Computed values

Compound; Case; Functional; Remark; C_Q(¹¹⁵In) [MHz]
amorphous In-Ga-Zn oxide (In:Ga:Zn = 1:1:2); "In atom (bonded to 5 O; 2.84 Å from the defect) at interstitial H (charge +1; as a hydroxyl; nearest metals Ga at 2.4 Å, Ga at 2.6 Å, In at 2.8 Å, Zn at 3.1 Å and In at 3.3 Å)"; HSE06 on r²SCAN geometries; "such values missed their lab check, which had only other elements; a learned potential made the glass"; 312